According to r2SCAN, an In atom (bonded to 4 O and 1 H; to 5 O without the defect; 1.86 Å from the defect) at interstitial H (charge -1; as H on metal; nearest metals Zn at 1.7 Å, In at 1.9 Å, Zn at 3.0 Å, Ga at 3.3 Å and Ga at 3.5 Å) in low-density amorphous InGaZnO4 (5.53 g/cm³) (remark: not checked against measurements; a learned potential made the glass; usually not the lowest form at this charge; without the cell's charged background, about 0.2 eV higher per unit of positive charge; with the core hole its sign may differ) has an In 1s BE shift (initial state only) vs. mean In BE of the defect-free film of 0.05 eV and an initial-state In 1s core-level binding energy shift relative to the same atom in the defect-free structure of -0.01 eV.
At the r2SCAN level, an In atom (bonded to 6 O; 3.48 Å from the defect) at an O vacancy holding one H (charge +1; as H on metal; the missing O was bonded to 1 In and 2 Ga; nearest metals Ga at 1.8 Å, In at 2.0 Å, Ga at 2.7 Å, Ga at 3.0 Å and In at 3.2 Å) in amorphous indium gallium oxide with an atomic In:Ga ratio of 1:1 (remark: not checked against measurements; a learned potential made the glass; without the cell's charged background, about 0.2 eV higher per unit of positive charge; with the core hole its sign may differ) shows an In 1s BE shift (initial state only) vs. mean In BE of the defect-free film of -0.29 eV and an initial-state In 1s core-level binding energy shift relative to the same atom in the defect-free structure of -0.05 eV.
According to r2SCAN, an In atom (neighbours O at 2.13, 2.16, 2.19, 2.22 and 2.24 Å; H at 1.94 Å; nearest metal In at 3.18 Å; 1.94 Å from the defect) at an O vacancy holding two H (charge 0; as two H on metals; the missing O was bonded to 3 In and 1 Zn; nearest metals In at 2.1 Å, In at 2.2 Å, Zn at 2.3 Å, In at 3.1 Å and In at 3.2 Å) in a-InGaZnO (In:Ga:Zn = 10:1:1) (remark: not checked against measurements; a learned potential made the glass; with the core hole its sign may differ) has an In 1s BE shift (initial state only) vs. mean In BE of the defect-free film of -0.11 eV and an initial-state In 1s core-level binding energy shift relative to the same atom in the defect-free structure of 0.05 eV.